Simulation summary

We ran hybrid DFT (HSE06) on N on Si's site in β-Si3N4 (space group P63/m) (charge +2, spin 1/2, about Cs symmetry, nucleus: Si with 4 N at 1.73 to 1.75 Å, 3.35 Å from the atom with the most spin, mean of 2 alike) (remark: the isotropic part lacks core polarization) and found that its Si-29 contact hyperfine constant is 2.57 MHz and its anisotropic ²⁹Si hyperfine constant b (A∥ = a + 2b) is -0.59 MHz. When K at the C position in 3C-SiC (space group F4̄3m, No. 216) (defect charge +3, conc. 1E20 cm-3, temp. 300 K, relaxation-time approx., w/o free-carrier scattering) is calculated with r2SCAN + T-matrix and Boltzmann transport (remark: this method missed its lab check on dopants that give free carriers; the defect's scattering is probably a little low; may not be converged in the phonon mesh), the frequency at which the cumulative κ_L reaches 50% of its total is 2.1 THz and the phonon MFP Λ at κ_cum/κ_L = 50% is 1800 nm. We ran r2SCAN+rVV10//rev-vdW-DF2 on NH(ads) on Mo(321) (remark: the same calculation in rev-vdW-DF2 missed its lab check) and found that its ΔE_form (ref. NH₃(g) and H₂(g)) is -1.45 eV. We ran r2SCAN+rVV10//rev-vdW-DF2 on HCOOH adsorbed on Ru(0001) precovered with 1.9 (EtCp) per nm² (1.59 nm² cell) (remark: the same calculation in rev-vdW-DF2 missed its lab check on clean surfaces; the clean surface's cell may differ in width) and found that its ΔΔE_ads vs. clean surface (positive = weaker binding) is 0.10 eV. When 2L ZrSe₂ with antiparallel AbC-AcB stacking order (in-plane lattice strained -2% along both axes, site letters run upward, cations lowercase and anions uppercase) is calculated with r2SCAN+rVV10 (remark: not checked against measurements), the absolute Γ-point VBM position (referenced to the vacuum above) is -5.717 eV, the wavefunction weight on layer 1 from the bottom at the valence band edge E_v is 82 %, the wavefunction weight on layer 2 from the bottom at the valence band edge E_v is 18 %, the E_CBM(M) − E_vac (top side) is -5.231 eV, the proportion of the conduction-band-edge state localised in layer 1 from the bottom is 1 % and the proportion of the conduction-band-edge state localised in layer 2 from the bottom is 99 %. We ran PBEsol on r2SCAN+rVV10 geometries on a tetragonal BaTiO₃(001) film (space group P4mm) between two short-circuited RuO₂-terminated SrRuO₃(001) electrodes (17 cation planes thick, ending in BaO, cubic perovskite SrRuO3 strained to fit the film, abrupt single-domain model, with Sr in place of all the outermost cations at its top interface, polarized toward the top interface) (remark: the same calculation in HSE06 missed its lab check; sensitive to spin; a band edge may be pinned at the Fermi level) and found that its conduction-band offset from the electrode Fermi level (P away from the interface) is 0.78 eV, its electron SBH at the interface on the head side of the polarization vector is 0.13 eV, its hole Schottky barrier height with polarization pointing away from the interface is 1.02 eV and its hole barrier height for polarization directed toward the interface is 1.68 eV. We ran ωB97M-V//ωB97X-D3(BJ) on the Mn(CO)₂ + I⁺ dissociation channel of isolated MnI(CO)₂⁺ (remark: not checked against measurements; includes a large, rough spin-orbit shift) and found that its E_diss at 0 K is 6.64 eV. We ran hybrid DFT (HSE06) on TaC(001)/m-HfO₂(001)/TaC(001) stack with an interstitial H (N = 7.5×10¹³ cm⁻², inside the electrode at 3.8 Å from interface 2) (remark: one site in one model) and found that its hydrogen Bader charge is -0.17 e. When off-center Si on Lu's site in LuSi (space group Cmcm) is calculated with r2SCAN + defect scattering theory (remark: not checked against measurements), the isotropic average of the dilute-limit defect resistivity per at.% is 44.7 μΩ cm per at.%, the Δρ_0,a/c in the dilute limit is 73.2 μΩ cm per at.%, the b-axis residual resistivity per atomic percent in the dilute limit is 49.0 μΩ cm per at.% and the Δρ_0,c per at.% in the dilute limit is 11.8 μΩ cm per at.%. We ran optB88-vdW//r2SCAN+rVV10 on the reaction Hf(MeCp)2Me(OMe) → Hf(MeCp)2(OMe)* + Me* (Hf(MeCp)2Me(OMe) = methoxo(methyl)bis(methylcyclopentadienyl)hafnium) on bare cubic TaN(100), distorted (1.54 nm² cell) (remark: not checked against measurements; a structure isn't fully relaxed; its electronic state is in doubt; the ideal slab's distortion is peculiar to this cell) and found that its ΔE_rxn (separated reactants → adsorbed products) is -2.43 eV. When the dipolar dissociation (DD) channel e⁻ + ZnHI → I⁻ + [ZnH]⁺ + e⁻ (gas phase) is calculated with CCSD(T)//ωB97X-D3(BJ) (remark: not checked against measurements), the thermodynamic threshold (T = 0 K) is 8.32 eV. We ran r2SCAN+rVV10 on Pca2_1 Hf₀.₅Zr₀.₅O₂:(Y,Ti) with 12.5% Y and 6.25% Ti on the cation sublattice and 3.12% charge-compensating V_O on the O sublattice (zero external stress, single Hf₁₃Zr₁₃Y₄Ti₂O₆₂ SQS cell, lowest-lying free (unconstrained) switching path found, 32-f.u. cell) (remark: not checked against measurements) and found that its polarization switching barrier is 57.5 meV per formula unit. We ran ωB97M-V/SMD//B3LYP-D4 on the transition state in the aqueous cleavage of the Ge-H bond of GeH(GeH3)2-H (a cluster model of germanium) by HF with H3O⁺ (3 further explicit waters, etchant at 1 mol/L, its parts already together, direct path with no adduct; at this point: Ge-F forms, Ge-H breaks and 3 H transfers) and found that its Wiberg bond order (WBO) of the germanium–hydrogen bond to the leaving group is 0.41, its IAO atomic charge at the Ge centre is 0.37 e, its partial charge on the leaving hydrogen from intrinsic atomic orbital analysis is -0.14 e and its Wiberg bond index of the forming Ge–F bond is 0.20. When the reaction O-H* + TiCl4 → O-TiCl3* + HCl on Cu₂O(100) with 5.6 bridging OH/nm² (model of native copper oxide) (surface cell area 1.43 nm², p = 10 Pa) is calculated with transition-state theory on rev-vdW-DF2//r2SCAN+rVV10 (remark: this method missed its lab check on sticking probabilities; includes a rearrangement of the surface; with estimated vibrations), the Arrhenius activation energy E_a with the adsorbed state as initial state, T = 250 °C is 0.45 eV and the log10 k_fwd (k_fwd in s⁻¹, adsorbed reactant) at 250 °C is 8.0. We ran LAK on C_O in the Mo(110)/a-Al₂O₃/Mo(110) stack (interface 1, a-Al₂O₃ side, 7.9 Å from the electrode's surface plane, site bonded to 3 Al, 8.9×10¹³ /cm²) (remark: one site in one model; includes another atom's leaving its site; includes a wider rearrangement of the stack; not checked against measurements) and found that its energy of formation with respect to graphite and isolated O₂ molecules, with the Fermi level set by the electrode is 7.94 eV. We ran DFT (r2SCAN) on B in an interstitial position in monoclinic HfO₂ (space group P2₁/c, No. 14) (charge +3, atom: O with 1 B at 1.43 Å and 3 Hf at 2.18 to 2.32 Å, 1.4 Å from the defect) and found that its ground-state Bader charge of O is -1.49 e and its change in O Bader charge relative to the perfect crystal is -0.20 e. When the gas-phase ion-pair formation e⁻ + GeMe(OMe) → Ge(OMe)⁺ + CH3⁻ + e⁻ is calculated with r2SCAN-D4//ωB97X-D3(BJ) (remark: not checked against measurements), the thermodynamic threshold (T = 0 K) is 9.29 eV. When the etch step *WOF3 + *F → WOF4(g) (the W is an adatom, and takes F from the terrace) on (110) surface of tungsten carrying 0.9 F per nm² on the terrace (cell area 1.13 nm²) is calculated with transition-state theory on RPBE//r2SCAN+rVV10 (remark: not checked against measurements; a higher saddle may lie on the way; the products lie above the transition state), the log10(k [s⁻¹]) of the activated step at 25 °C is -1.7, the log10(k [s⁻¹]) of the activated step at 250 °C is 4.3 and the log10(k [s⁻¹]) of the activated step at 600 °C is 7.5. When an N atom (in a molecule with no bond to the surface; bonded to N and C) of intact adsorbed benzotriazole on CH₃-terminated amorphous SiO₂ (4.1 Si-CH₃ nm⁻²) (0.69 nm⁻² coverage) is calculated with r2SCAN on r2SCAN+rVV10 geometries (remark: one small patch, and a learned potential made the glass), the Bader charge on N in the ground state is -0.58 e, the net Bader charge of the core-ionized nitrogen atom, core-hole charge included is -0.70 e and the ΔN_Bader of the adsorbate (core-hole state minus ground state, overestimates charge transfer) is 0.08. When the etch step (*Si)(*SiH)2SiF + HF(g) + H2O(g) → (*SiH)2SiF2 + *SiH + H2O(g) (HF breaking the Si-Si back bond, with H2O as the proton's relay) on hydrogen-terminated silicon (110) with one Si-H bond per top-layer atom (in-plane cell area of 1.25 nm²) is calculated with r2SCAN+rVV10 (remark: the saddle covers only part of the step), the Si-F distance at the transition state (a bond that the reaction forms) is 1.67 Å, the O-H distance at the transition state (a bond that the reaction forms) is 1.02 Å, the Si-H distance at the transition state (a bond that the reaction forms) is 2.72 Å, the scissile F–H bond length in the transition structure is 1.43 Å, the scissile O–H bond length in the transition structure is 0.99 Å and the TS bond distance of the Si–Si bond cleaved in the reaction is 3.78 Å. When the gas-phase reaction AlH2(NEtMe) → AlH3 + MeN=CHMe is calculated with ωB97M-V//PBE0-D3(BJ) (remark: not checked against measurements), the reaction enthalpy change, ΔH_rxn (298 K) is 169.9 kJ mol⁻¹, the free energy change ΔG for the reaction at 298 K, 1 bar is 126 kJ mol⁻¹, the free energy change ΔG for the reaction at 500 K, 1 bar is 96 kJ mol⁻¹ and the free energy change ΔG for the reaction at 700 K, 1 bar is 66 kJ mol⁻¹. We ran ωB97M-V/SMD//B3LYP-D4 with no outer waters on aqueous [SbCl5]²⁻ (square pyramidal, singlet) and found that its HOMO energy is -8.159 eV, its LUMO energy (may be a diffuse state) is 0.430 eV, its solvation energy from a continuum solvent model is -665.5 kJ mol⁻¹ and its magnitude of the dipole moment with the center of mass as origin is 1.49 D. When the reaction O-H* + MoO2(acac)2 → O-MoO2(acac)* + Hacac (MoO2(acac)2 = bis(acetylacetonato)dioxomolybdenum) on amorphous TiO₂ surface bearing 4.1 OH groups per nm² (surface cell area 1.46 nm², p = 10 Pa) is calculated with transition-state theory on rev-vdW-DF2//r2SCAN+rVV10 (remark: not checked against measurements; a lower, reacted state exists; one patch of a glass that a learned potential made; with estimated vibrations), the E_A (Arrhenius) for volatile product desorption at 250 °C is 0.73 eV and the log10 k in s⁻¹ for the product desorption step at 250 °C is 10.9. We ran DFT (r2SCAN) on an O atom (bonded to 4 In; 2.47 Å from the defect) at an O vacancy holding two H (charge 0; as two H on metals; the missing O was bonded to 3 In and 1 Zn; nearest metals Zn at 1.9 Å, In at 2.1 Å, In at 2.2 Å, In at 2.7 Å and Zn at 3.2 Å) in amorphous indium zinc oxide with an atomic In:Zn ratio of 1:1 (remark: such values missed their lab check; a learned potential made the glass) and found that its ¹⁷O C_Q is 4.26 MHz and its η_Q is 0.47.